DFT results

atomic Cl adsorbed on α-cristobalite SiO2(101) with 4.9 Si-CH3 per nm² (areal density of adsorbates: 0.61 nm⁻²) was studied in RPBE-D3//r²SCAN+rVV10 (remark: not checked against measurements; at best metastable, as a reacted form is lower in r2SCAN+rVV10), where its adsorption energy E_ads (negative = exothermic) equals -0.33 eV and its adsorption energy E_ads, with ½ E(Cl2) as the adsorbate reference equals 0.96 eV.
Within RPBE-D3//r²SCAN+rVV10, GaMe3 adsorbed on Si(110), with one H on each top Si atom (intact molecule, surface coverage 0.80 nm^-2) (remark: not checked against measurements) is found to have an adsorption energy E_ads (negative = exothermic) of -0.38 eV.
CoCp2 adsorbed on hydroxylated monoclinic HfO2(-111), with 2.3 terminal OH and 2.3 bridging OH per nm² (coverage 0.76 per nm², intact) was studied in RPBE-D3//r²SCAN+rVV10 (remark: not checked against measurements), where its adsorption energy E_ads (negative = exothermic) equals -0.82 eV.